Computed values

According to DFT-r2SCAN, V2TcFe (space group Fm-3m) has a bulk modulus B_0 of 177 GPa.

According to r²SCAN+U+rVV10, CuSe2O5 (space group C2/c) has a bulk modulus B_0 of 32 GPa.

At the DFT-r2SCAN level, GeSi7C8 (space group R3m) shows a bulk modulus B_0 of 217 GPa.

At the DFT-r2SCAN level, Ti2FeRh (space group Fm-3m) shows a bulk modulus B_0 of 169 GPa.

According to DFT-r2SCAN, NiPd3Au2Al3 (space group I4mm) has a bulk modulus B_0 of 166 GPa.

According to r²SCAN+rVV10, NaBa2La5Zn18Si6 (space group P4/mmm) has a bulk modulus B_0 of 41 GPa.

According to DFT-r2SCAN, Zr2CuN (space group P63/mmc) has a bulk modulus B_0 of 149 GPa.

At the DFT-r2SCAN level, Mg17Ga12 (space group I-43m) shows a bulk modulus B_0 of 51 GPa.

According to DFT-PBEsol, Ir3PtP2 (space group I41md) has a bulk modulus B_0 of 289 GPa.

At the r²SCAN+rVV10 level, NiAuBi3 (space group P21/m) shows a bulk modulus B_0 of 59 GPa.

At the r²SCAN+rVV10 level, Ta2BSe2 (space group R-3m) shows a bulk modulus B_0 of 77 GPa.

According to DFT-r2SCAN, Heusler ScPd2Al (space group Fm-3m) has a bulk modulus B_0 of 143 GPa.